HSE06 + SOC gives electrons in Cu2BeGeS4 (space group I-42m) a S (300 K, doping 1e+18 cm⁻³) of -459 μV K⁻¹, a S (300 K, doping 1e+19 cm⁻³) of -266 μV K⁻¹, a S (300 K, doping 1e+20 cm⁻³) of -112 μV K⁻¹ and a S (300 K, doping 1e+21 cm⁻³) of -28 μV K⁻¹. r2SCAN+rVV10 gives Al(OH)2I·2H2O (space group C2/c) a maximum phonon frequency of 3748 1/cm, a frequency of the highest longitudinal optical (LO) mode at the Γ point of 3748 1/cm, an average phonon frequency of 1004 1/cm, a Debye temperature θD from the average phonon frequency of 1925 K, a maximum phonon gap width Δω_max of 1746 1/cm and a zero-point energy (ZPE) of 186.6 meV per atom. r2SCAN+U predicts that In2NiO6Sn (space group R3) has a vibrational free energy F_vib at T = 50 K of 64 meV per atom, a vibrational free energy F_vib at T = 100 K of 62 meV per atom, a vibrational free energy F_vib at T = 200 K of 53 meV per atom, a vibrational free energy F_vib at T = 298 K of 37 meV per atom, a vibrational free energy F_vib at T = 600 K of -49 meV per atom and a vibrational free energy F_vib at T = 1000 K of -220 meV per atom. hybrid DFT (HSE06) gives CrF6Zn2 (space group P21/c) a high-frequency dielectric constant of 2.28, a n of 1.51, a birefringence of 0.055, a reflectance R (hν < Eg) of 0.041 and an electronic polarizability αe of 8.06 Å³ per formula unit.